DFT results

Calculations on a (10-10)-oriented surface of hexagonal Zr<sub>5</sub>MnSb<sub>3</sub> in P-62m (outermost layer Sb, subsurface Sb and 2 Zr) with r²SCAN yield a tensile surface stress averaged over directions of 2.3 N/m.
Calculations on a (110)-oriented surface of metallic silver (Ag) (outermost layer Ag, subsurface Ag) with r²SCAN yield a tensile surface stress averaged over directions of 0.7 N/m.
Calculations on a (100)-oriented surface of CaF2-type nickel disilicide (outermost layer half a layer of Ni, subsurface 2 Si) with r²SCAN yield a tensile surface stress averaged over directions of 1.4 N/m.
Calculations on the (110) surface of Co2C in Pnnm (ending in Co over Co and 2 C) with r²SCAN yield a tensile surface stress averaged over directions of 2.5 N/m.